DFT results

Formula & System & Functional & Remark & Result \\
\hline
Ru (0001), bare & reaction Ru(tmm)(CO)3 → Ru(tmm)(CO)2* + CO* (Ru(tmm)(CO)3 = tricarbonyl(trimethylenemethane)ruthenium) at a full inhibitor layer of (3-aminopropyl)triethoxysilane (bound by APTES → SiC9H22NO3* + ½ H2; 1.3 per nm²), less one molecule per cell,, 1.57 nm² surface unit cell, gas-phase pressure of 10 Pa & transition-state theory on optB88-vdW//r2SCAN+rVV10 & not checked against measurements; from a constrained structure, not a true saddle; with estimated vibrations & log10 k_r (reverse reaction, k_r in s⁻¹) at 250 °C 11.4; log10 of the reaction probability at 250 °C 0.0 \\
α-cristobalite SiO2(101) surface with 4.9 OCH3 groups per nm² & HfCl4 adsorbed, 1.63 nm² supercell & r2SCAN+rVV10 & not checked against measurements & molecular adsorption energy (negative if bound) -1.07 eV \\
TiN(111) surface with 1 ML of NH at the lattice positions of the next N layer & reaction Mo(CO)6 → Mo(CO)5* + CO, 0.93 nm² supercell & r2SCAN+rVV10 & this method missed its lab check on barriers; a lower path may exist & energy barrier with respect to the adsorbed state 1.29 eV; transition-state energy referenced to the reactants at infinite separation 0.83 eV \\
clean WC(0001) (W-terminated) & Mo(CO)6 adsorbed, 0.88 nm² surface unit cell, gas-phase pressure of 10 Pa & transition-state theory on optB88-vdW//r2SCAN+rVV10 & not checked against measurements & log10 θ_eq of the intact molecule at 250 °C, neglecting reactions 0.0 \\
β-Si3N4(0001) with a mixed termination of Si-H at 6.0 nm⁻² and NH at 6.0 nm⁻² & reaction Si-H* + MoF6 → Si-F* + MoHF5, 1.50 nm² supercell & r2SCAN+rVV10 & this method missed its lab check on barriers & transition-state energy referenced to the reactants at infinite separation 0.30 eV \\
2×1-reconstructed Si(100) with both atoms of each dimer terminated by one H apiece & reaction Si-H* + Mo(NtBu)2(NMe2)2 → Si-NMe2* + MoH(NtBu)2(NMe2) (Mo(NtBu)2(NMe2)2 = bis(tert-butylimido)bis(dimethylamido)molybdenum), 2.36 nm² surface unit cell, gas-phase pressure of 10 Pa & transition-state theory on r2SCAN+rVV10 & this method missed its lab check on sticking probabilities; a lower path may exist; with estimated vibrations & log10(ν / s⁻¹) of the reaction out of the adsorbed state at 250 °C 13.3; log10 of the surface reaction rate constant relative to the adsorbed state, k in s⁻¹, T = 250 °C 4.4 \\
bare Cu(111) & reaction Ru(tmm)(CO)3 → Ru(CO)3* + tmm* (Ru(tmm)(CO)3 = tricarbonyl(trimethylenemethane)ruthenium) at a full inhibitor layer of p-toluidine (bound by toluidine → C7H8N* + ½ H2; 4.0 per nm²), 1.48 nm² cell & r2SCAN+rVV10 & not checked against measurements; a surface atom is drawn up, over an unknown barrier; from a constrained structure, not a true saddle; its electronic state is in doubt & transition-state energy referenced to the reactants at infinite separation 3.67 eV; energy barrier with respect to the adsorbed state 4.10 eV; ΔE_TS, inhibited minus uninhibited surface, each at its best site 4.21 eV \\
aminated monoclinic HfO2(001) with 3.8 × 10¹⁴ cm⁻² bridging NH2 and 3.8 × 10¹⁴ cm⁻² bridging OH & reaction O-H* + MoO2Cl2 → O-MoO2Cl* + HCl at a full inhibitor layer of aniline (bound by aniline + NH2* → C6H6N* + NH3; 3.8 per nm²), less one molecule per cell,, 1.06 nm² supercell & rev-vdW-DF2//r2SCAN+rVV10 & not checked against measurements; from a constrained structure, not a true saddle; the slab has a lower form; the true top may be higher & transition-state energy referenced to the reactants at infinite separation 0.06 eV; energy barrier with respect to the adsorbed state 1.20 eV; ΔE_TS, inhibited minus uninhibited surface, each at its best site 0.59 eV \\
amorphous Al2O3 with 7.2 OH per nm² & reaction Ru(acac)2(CO)2 → Ru(acac)2(CO)* + CO (Ru(acac)2(CO)2 = bis(acetylacetonato)dicarbonylruthenium), 2.22 nm² cell, gas at 10 Pa & transition-state theory on optB88-vdW//r2SCAN+rVV10 & r2SCAN+rVV10 missed its lab check on sticking probabilities; a higher saddle may lie on the way; an unconfirmed saddle; an upper limit; one patch of a glass that a learned potential made; the slab has a lower form; with estimated vibrations & log10(r_net / s⁻¹) per site at 150 °C, competing reactions neglected -10.1; log10(r_net / s⁻¹) per site at 250 °C, competing reactions neglected -7.5; log10(r_net / s⁻¹) per site at 350 °C, competing reactions neglected -6.8; log10(r_net / s⁻¹) per site at 450 °C, competing reactions neglected -6.3 \\
W(110) with a (2×1) array of threefold-coordinated O adatoms at a coverage of 0.5 ML & HfCl4 adsorbed on a full inhibitor layer of butanethiol (bound by BuSH → C4H9S* + ½ H2; 5.3 per nm²), less one molecule per cell,, 1.70 nm² surface unit cell, gas-phase pressure of 10 Pa & transition-state theory on r2SCAN+rVV10 & not checked against measurements; the adsorbed precursor has a lower state, perhaps behind a barrier; the reference layer relaxed to a lower form; with estimated vibrations & log10 θ_eq of the intact molecule at 250 °C, neglecting reactions -8.5 \\
a-MoO3 with 4.1 OH/nm² (Mo native oxide model) & reaction Ru(tmm)(CO)3 → Ru(tmm)(CO)2* + CO (Ru(tmm)(CO)3 = tricarbonyl(trimethylenemethane)ruthenium) at a full inhibitor layer of butanethiol (bound by BuSH + OH* → C4H9S* + H2O; 4.1 per nm²), less one molecule per cell,, 1.46 nm² surface unit cell, gas-phase pressure of 10 Pa & transition-state theory on rev-vdW-DF2//r2SCAN+rVV10 & not checked against measurements; from a constrained structure, not a true saddle; one patch of a glass that a learned potential made; with estimated vibrations & log10(r_net / s⁻¹) per site at 150 °C, competing reactions neglected -19.2; log10(r_net / s⁻¹) per site at 250 °C, competing reactions neglected -15.5; log10(r_net / s⁻¹) per site at 350 °C, competing reactions neglected -12.9 \\
uncovered Ru(0001) versus amorphous Al2O3 with a surface density of 7.2 F per nm² & initial uptake of (1-ethyl-1,4-cyclohexadiene)(ethylbenzene)ruthenium with no inhibitor, precursor supplied at 10 Pa & transition-state theory on optB88-vdW//r2SCAN+rVV10 (no better than guessing on published processes) & r2SCAN+rVV10 missed its lab check on sticking probabilities; first steps on ideal surfaces, not a film's selectivity; one patch of a glass that a learned potential made; the limits are for a further step that takes 1 s or no time; the slab has a lower form; this approach missed its lab check on selectivity; uptake on Ru(0001) may be too high; uptake on fluorinated Al2O3 is rough & lower limit of log10 of the uptake rate on Ru(0001) over that on fluorinated Al2O3 at 150 °C 0.0; upper limit of log10 of the precursor uptake rate on Ru(0001) divided by that on the fluorinated Al2O3 surface at 150 °C 10.1 \\